Hf3MoRu2(110) surface (P4/mmm, no. 123), 11.4 Å film by DFT-PBEsol -> work function 4.38 eV
Ca3PdZn8(100) surface (C2/m, no. 12), 4.4 Å film by DFT-r2SCAN -> work function 3.34 eV
Sr3Au4Cu2 (C2/m), (001) surface, 8.4 Å film by optB88-vdW -> work function 3.49 eV
Ag8In3 (C2/m), (110) surface, 7.4 Å film by HISS -> work function 4.34 eV
SrRhCoSi2(100) surface (I-4m2, no. 119), 4.0 Å film by DFT-PBEsol -> work function 3.78 eV
BaPt4Al4, (101)-oriented film, about 8 Å thick (on the ordered crystal's own axes), with In for the outermost Al by DFT (LDA) -> work function 4.55 eV
RhPdNiAl(110) surface (F-43m, no. 216), 6.3 Å film by DFT-HSE06 (remark: doubtful) -> work function 4.56 eV
WReSe4 (Pmmn), sheet, 2 layers by HSE06+D3(BJ) -> work function 4.19 eV